First-principles data

r2SCAN+rVV10 gives mcbirneyite (Cu₃V₂O₈) a density of 4.62 g/cm³, an energy above competing phases of 10 meV/atom and a cohesive energy of 5.20 eV/atom. Experimentally, it has a density of 4.5 g/cm³ (mcbirneyite, calculated from X-ray cell).
r2SCAN gives Zr2Ge (space group I4/mcm) a density of 7.05 g/cm³, an energy above competing phases of -25 meV/atom, a cohesive energy of 5.89 eV/atom and a states at Fermi level of 0.46 per eV per atom.
r2SCAN predicts that Li₄PdAl₃ (space group P4̄m2) has a density of 3.00 g/cm³, an energy above competing phases of 35 meV/atom, a cohesive energy of 3.03 eV/atom and a states at Fermi level of 0.27 per eV per atom.
r2SCAN+U predicts that Li₄Fe₃GaO₈ (space group R3̄m) has a density of 4.50 g/cm³ and an energy above competing phases of 35 meV/atom.